First-principles data

We ran transition-state theory on ωB97M-V//r2SCAN+rVV10 (no better than guessing on published processes) on the initial uptake of tricarbonyl(2,3-dimethylbutadiene)ruthenium with no inhibitor on Si(100)-(2×1), with one H on each dimer atom versus methylated amorphous SiO2 (a model of SiOCH), with 2.8 Si-CH3 and 1.4 OH per nm² (precursor at 10 Pa) (remark: r2SCAN+rVV10 missed its lab check on sticking probabilities; first steps on ideal surfaces, not a film's selectivity; one patch of a glass that a learned potential made; the limits are for a further step that takes 1 s or no time; the slab may have a lower form; this approach missed its lab check on selectivity; uptake on SiOCH may be too low) and found that its lower limit of log10 of the uptake rate on H-terminated Si over that on SiOCH (250 °C) is -1.5, its lower limit of log10 of the uptake rate on H-terminated Si over that on SiOCH (350 °C) is -0.9, its upper limit of log10 of the uptake rate on H-terminated Si over that on SiOCH (250 °C) is 0.1 and its upper limit of log10 of the uptake rate on H-terminated Si over that on SiOCH (350 °C) is 1.9.